Task: estimate the PBE0-D3(BJ)//ωB97X-D3(BJ) result for the gas-phase silylation SiH(CH3)3 + SiH4 → CH3SiH(CH3)SiH3 + CH4 (remark: not checked against measurements).
Answer: activation enthalpy ΔH‡ at 298 K for the singlet pathway from isolated reactants 288.5 kJ/mol

Task: estimate the r2SCAN on HSE06 geometries result for an oxygen vacancy defect (VO) in zincite (ZnO) (spin-1/2 defect with charge +1 in a roughly C_3v configuration) (remark: this charge is never the stable one).
Answer: spin population summed over all O atoms 0.39 electrons and spin population summed over all Zn atoms 0.61 electrons

Q: What does ωB97X-D3(BJ) give for gaseous Mg(NHMe)2⁺ (doublet, cation of: bis(methylamido)magnesium)?
A: The zero-point vibrational energy is 2.879 eV.

Q: What does r2SCAN on r2SCAN+rVV10 geometries give for a C atom (in C9H10O3Ru; bonded to 2 H and C, and to 3 Ru of the surface) of reacted tricarbonyl(2,3-dimethylbutadiene)ruthenium (split into C8H10O2Ru (on Ru) and CO (on Ru)) on Ru(0001) (clean surface) (θ = 0.99 nm⁻²) (remark: other products may be lower)?
A: The ground-state q_Bader(C) is -0.34 e, the atoms-in-molecules (AIM) charge on C with the core vacancy present and its charge counted is -1.16 e and the extra electrons in the adsorbate's Bader volumes with the core hole relative to the ground state (overestimate of charge transfer) is 0.84.

Task: estimate the r2SCAN result for iron replacing cobalt (FeCo) in CoSi2 (Fm-3m) (remark: not checked against measurements).
Answer: formation energy above that of the most favorable Fe site, at the Co-rich extreme where the formation energy of a native defect falls to zero 0.73 eV, formation energy above that of the most favorable Fe site, at the Si-rich extreme where the formation energy of a native defect falls to zero 0.00 eV and ΔE_f relative to the most stable Fe site (midpoint chemical potentials) 0.26 eV

Task: estimate the LAK on r2SCAN geometries result for an O atom (bonded to 2 In and 1 Zn; 2.66 Å from the defect) at interstitial H (charge -1; as H on metal; nearest metals Zn at 1.8 Å, In at 1.9 Å, Ga at 2.6 Å, Zn at 2.7 Å and Ga at 3.4 Å) in low-density a-InGaZnO4 (ρ = 5.53 g/cm³) (remark: such values missed their lab check; a learned potential made the glass; usually not the lowest form at this charge).
Answer: nuclear quadrupole coupling constant C_Q of ¹⁷O 3.67 MHz

Q: What does r2SCAN give for an isolated [100] nanowire with a diameter of 1.7 nm, made of W (Im-3m) (45 atoms per unit cell)?
A: The N_broken/N_bulk for bonds no longer than 3.3 Å in the ideal cut is 16 % and the undercoordinated atom fraction (as cut, before relaxation) is 53 %.

Task: estimate the DD-PBE0 result for the fluorine-on-oxygen substitutional defect in amorphous indium-gallium-zinc oxide (In:Ga:Zn molar ratio of 2:1:3) (O site originally coordinated by four In atoms at 2.15, 2.18, 2.22 and 2.28 Å) (remark: a learned potential made the glass; not checked against measurements; one site in one model; includes a lasting rearrangement of the glass).
Answer: (+/-) level's depth below the conduction band minimum -0.88 eV

Task: estimate the PBEsol ΔSCF on r2SCAN+rVV10 geometries result for an Al atom (in C4H10Al; bonded to 2 C, and to Ge of the surface) of reacted AlEt3 (split into C4H10Al (on Ge) and C2H5 (on Si)) on (100)-oriented Si0.5Ge0.5 in the 2×1 dimer reconstruction with one chemisorbed H at every dimer atom (θ = 0.82 nm⁻²) (remark: its lab check passed, but had no case like this; one random arrangement of the alloy; its calibration, in a metal, may not carry over; other products may be lower).
Answer: Al 2p3/2 XPS binding energy referred to the vacuum level of the surface before adsorption and calibrated to a single measured peak 77.84 eV

Q: What does transition-state theory on optB88-vdW//r2SCAN+rVV10 give for the reaction O-H* + Ru(tmm)(CO)3 → O-Ru(CO)3(tmm·H)* (Ru(tmm)(CO)3 = tricarbonyl(trimethylenemethane)ruthenium) at a full inhibitor layer of (dimethylamino)trimethylsilane (bound by SiMe3(NMe2) + H* → SiC3H9* + C2H7N; 2.5 per nm²) on amorphous Si2N2O slab bearing NH2 (1.7 nm⁻²), OH (3.4 nm⁻²) and NH (3.4 nm⁻²) (1.18 nm² slab cell, gas phase at 10 Pa) (remark: not checked against measurements; from a constrained structure, not a true saddle; its edge-sharing tetrahedra may be unusually reactive; one patch of a glass that a learned potential made; the final products' energy is unknown; the slab has a lower form; with estimated vibrations)?
A: The lg(r_net / s⁻¹) per site, competing pathways excluded, T = 150 °C is -40.0, the lg(r_net / s⁻¹) per site, competing pathways excluded, T = 250 °C is -32.5 and the lg(r_net / s⁻¹) per site, competing pathways excluded, T = 350 °C is -27.4.

Task: estimate the ωB97X-D3(BJ) result for gaseous FeBr⁺ (quintet, cation of: iron monobromide).
Answer: zero-point vibrational energy 0.024 eV and vibrational wavenumber in the harmonic approximation 386 cm⁻¹

Task: estimate the r2SCAN ΔSCF on r2SCAN+rVV10 geometries result for a surface Al atom (bonded to 4 O, and to Cl of the adsorbate; 1.0 Å below the adsorbate-free surface's top heavy atom) beside reacted HfCl4 (split into Cl3Hf (on Al and O) and Cl (on Al)) on bare a-Al2O3 (θ = 0.90 nm⁻²) (remark: its lab check passed, but had no case like this; one small patch, and a learned potential made the glass; other products may be lower).
Answer: Al 2p3/2 core-level shift with respect to the substrate line 0.35 eV, initial-state term of ΔE_B(Al 2p3/2) relative to the substrate line 0.42 eV and core-hole screening contribution to the Al 2p3/2 BE shift relative to the substrate signal -0.07 eV

Q: What does optB88-vdW//r2SCAN+rVV10 give for the reaction O-[C4H12NSi]* + Ti(NMe2)4 → O-Ti(NMe2)3* + [C4H12NSi]NMe2* (Ti(NMe2)4 = tetrakis(dimethylamido)titanium) at a full inhibitor layer of bis(dimethylamino)dimethylsilane (bound by SiMe2(NMe2)2 + H* → SiC4H12N* + C2H7N; 2.0 per nm²) on amorphous TiO2 surface with an OH density of 4.1 nm⁻² (1.46 nm² periodic slab model) (remark: not checked against measurements; one patch of a glass that a learned potential made)?
A: The reaction energy to the adsorbed products, relative to the separated reactants is -0.64 eV.

Task: estimate the RPBE//rev-vdW-DF2 result for H loss from SiH3Cl* to give SiH2Cl* and H* on the Si-terminated (112) facet of tetragonal-phase MoSi2 already carrying 14.5 F adatoms per nm² (periodic surface cell of 1.24 square nanometres) (remark: the layer has a lower arrangement that the search missed; the surface itself rearranges; the layer rearranges into a higher form than its reference, and a lower one may exist; may include a further rebuilding of the surface; it binds differently on the clean surface).
Answer: difference in gas-referenced transition-state energy between the covered and clean surfaces (covered − clean) 1.66 eV

Task: estimate the rev-vdW-DF2 result for V5P3 (P6_3/mcm) (remark: not checked against measurements).
Answer: heat of formation (from solid V and black phosphorus) -0.80 eV atom⁻¹

Q: What does r2SCAN on r2SCAN+rVV10 geometries give for a polar o-phase (Pca21) Hf0.5Zr0.5O2 (001) film with 6 layers of metal ions and vacuum on both sides (polar axis c, Hf and Zr in alternate planes, with 1 × (3 O replaced by 2 N) on each face per 26 Å² cell, faces named by its polarization as cut) (remark: not checked against measurements; the film left that phase as it relaxed, and what it became depends on the search; rough, as the bare film leaves this phase)?
A: The total energy change from the clean film per replacement of 3 O by 2 N, with NH3 uptake and H2O release (exothermic if negative) is 5.659 eV.